gas-phase reaction La(Me-amd)3 → La(Me-amd)2 + Me-amd, Me-amd: N,N'-dimethylacetamidinato by a collision-limit estimate on PBE0-D3(BJ) (remark: not checked against measurements) => upper-bound log10 k(p→∞) at 200 °C, with k in s⁻¹ -27.9, upper-bound log10 k(p→∞) at 300 °C, with k in s⁻¹ -19.5, upper-bound log10 k(p→∞) at 400 °C, with k in s⁻¹ -13.7
gas-phase reaction Ga(SiH3)Cl2 → GaCl2 + SiH3 by a collision-limit estimate on r²SCAN-D4//PBE0-D3(BJ) (remark: not checked against measurements) => upper-bound log10 k(p→∞) at 200 °C, with k in s⁻¹ -11.6, upper-bound log10 k(p→∞) at 300 °C, with k in s⁻¹ -6.4, upper-bound log10 k(p→∞) at 400 °C, with k in s⁻¹ -2.8
the gas-phase reaction W(CO)5(PF3) → W(CO)5 + PF3 by a collision-limit estimate on CCSD(T)//PBE0-D3(BJ) (remark: not checked against measurements) => upper-bound log10 k(p→∞) at 200 °C, with k in s⁻¹ -1.4, upper-bound log10 k(p→∞) at 300 °C, with k in s⁻¹ 2.2, upper-bound log10 k(p→∞) at 400 °C, with k in s⁻¹ 4.6
gas-phase reaction Ge(Me-amd)2 → Ge(Me-amd) + Me-amd, Me-amd: N,N'-dimethylacetamidinato by a collision-limit estimate on r²SCAN-D4//PBE0-D3(BJ) (remark: not checked against measurements) => upper-bound log10 k(p→∞) at 400 °C, with k in s⁻¹ -1.0
gas-phase reaction YCl3(py) → YCl3 + pyridine, py: pyridine by a collision-limit estimate on ωB97M(2)//PBE0-D3(BJ) (remark: not checked against measurements) => upper-bound log10 k(p→∞) at 200 °C, with k in s⁻¹ 0.2
gas-phase reaction VPhCl3 → VCl3 + Ph by a collision-limit estimate on CCSD(T)//PBE0-D3(BJ) (remark: not checked against measurements; the program warned about an electronic state) => upper-bound log10 k(p→∞) at 200 °C, with k in s⁻¹ -6.4, upper-bound log10 k(p→∞) at 300 °C, with k in s⁻¹ -2.0, upper-bound log10 k(p→∞) at 400 °C, with k in s⁻¹ 1.2
gas-phase reaction Cr(CO)5(PH3) → Cr(CO)5 + PH3 by a collision-limit estimate on PBE0-D3(BJ) (remark: not checked against measurements) => upper-bound log10 k(p→∞) at 200 °C, with k in s⁻¹ 0.6, upper-bound log10 k(p→∞) at 300 °C, with k in s⁻¹ 3.6, upper-bound log10 k(p→∞) at 400 °C, with k in s⁻¹ 5.7
gas-phase reaction CuI2 → CuI + I by a collision-limit estimate on CCSD(T)//PBE0-D3(BJ) (remark: not checked against measurements; spin-orbit coupling is treated only roughly; a large T1 diagnostic; the program warned about an electronic state) => upper-bound log10 k(p→∞) at 200 °C, with k in s⁻¹ 0.0, upper-bound log10 k(p→∞) at 300 °C, with k in s⁻¹ 2.8
gas-phase reaction SnMe3(Me-amd) → SnMe3 + Me-amd, Me-amd: N,N'-dimethylacetamidinato by a collision-limit estimate on CCSD(T)//PBE0-D3(BJ) (remark: not checked against measurements; the program warned about an electronic state) => upper-bound log10 k(p→∞) at 200 °C, with k in s⁻¹ -14.7, upper-bound log10 k(p→∞) at 300 °C, with k in s⁻¹ -8.6, upper-bound log10 k(p→∞) at 400 °C, with k in s⁻¹ -4.4
gas-phase reaction Fe(CO)4(PF3) → Fe(CO)4 + PF3 by a collision-limit estimate on r²SCAN-D4//PBE0-D3(BJ) (remark: not checked against measurements; a ground state's spin is unsure) => upper-bound log10 k(p→∞) at 200 °C, with k in s⁻¹ 1.3